First-principles data

| Crystal | Symmetry | Case | Theory | Remark | Result |
|---|---|---|---|---|---|
| HfPdAgAl | F-43m | - | rMS-RPBEl | - | density of states within about 0.2 eV of the Fermi level 0.390 states/eV per atom; mean Fermi velocity 5.381 10⁵ m/s |
| Zn6S4SeTe | P3m1 | - | PET-OMat-S (machine-learned potential) | - | formation energy -0.70 eV/atom |
| ZnAl3 | P-6m2 | - | DFT (PBEsol) | without LO-TO splitting | highest zone-center phonon 284 cm-1 |
| MoRhP | P-62m | - | HSE06 hybrid DFT | - | density of states within about 0.2 eV of the Fermi level 0.209 states/eV per atom |
| Cd2InN | R-3m | - | HSE03 | - | theoretical band gap 0.00 eV |
| Fe2CoGa | F-43m | - | PBEsol+SOC | - | density of states within about 0.2 eV of the Fermi level 0.873 states/eV per atom; largest spin moment on one atom 2.547 μB; largest orbital moment on one atom, in size 0.050 μB |
| YAu2Zn3 | P6/mmm | - | DFT (PBEsol) | - | density of states within about 0.2 eV of the Fermi level 0.410 states/eV per atom; shear modulus (Hill average) 48.66 GPa; Young's modulus (Hill average) 128.1 GPa; elastic constant C11 177.8 GPa; elastic constant C12 83.48 GPa; elastic constant C13 77.14 GPa |
| Ga2AlNP2 | I-4m2 | ε_[001] = -3%, uniaxial | r2SCAN meta-GGA | - | mean transverse strain 1.008 % |